Computed values

With RPBE//r2SCAN+rVV10, we obtain for the reaction SiH4(g) → SiH3* + H* (dissociative adsorption) at two neighbouring atoms of a step's edge (bare Si and bare Si) on Si(001)-(2×1):H surface with SB steps of the nonrebonded type, bare only at the reaction site (A = 4.73 nm² per surface cell) (remark: r2SCAN+rVV10 missed its lab check on barriers; a spin crossing wasn't calculated) an activation barrier (from the adsorbed state) of 0.22 eV, a transition-state energy (relative to the separated reactants) of 0.39 eV, a reverse barrier of 2.09 eV and an overall barrier (largest rise from any state to a later one) of 0.39 eV.

Calculations on the etch step (*N)2(*NH)Si(OH) + HF(g) → (*N)(*NH)SiF(OH) + *NH (HF breaking the Si-N back bond (to *N), with a neighbouring group of the surface as the proton's relay) on β-Si3N4(0001) with 6.0 OH and 6.0 NH per nm² (1.50 nm² cell) with HSE06-D3(BJ)//r2SCAN+rVV10 with a CCSD(T) cluster correction (remark: r2SCAN+rVV10 missed its lab check on barriers; the surface is metastable, as it has a lower form) yield an activation barrier (from the adsorbed state) of 1.63 eV, a transition-state energy (relative to the separated reactants) of 1.17 eV, a reverse barrier (from an intermediate) of 0.95 eV and an overall barrier (largest rise from any state to a later one) of 1.63 eV.

Calculations on the reaction butanal → C4H7O* + H* (by C-H scission, on the surface's metal atoms) on bare TiN(100) slab (A = 1.16 nm² per cell) with RPBE//r2SCAN+rVV10 (remark: r2SCAN+rVV10 missed its lab check on barriers) yield an activation barrier (from the adsorbed state) of 1.15 eV and a transition-state energy (relative to the separated reactants) of 1.00 eV.

With rev-vdW-DF2//r2SCAN+rVV10, we obtain for the reaction O-H* + (O)2AlEt* → (O)3Al* + C2H6 (later ligand exchange; following O-H* + AlEt3 → O-AlEt2* + C2H6 and then O-H* + O-AlEt2* → (O)2AlEt* + C2H6; the grafted Al is bonded to two O of the surface) on amorphous SiO2 with 4.1 OH per nm² (1.45 nm² cell) (remark: r2SCAN+rVV10 missed its lab check on barriers; may be largely strain; one patch of a glass that a learned potential made) an activation barrier of 1.38 eV.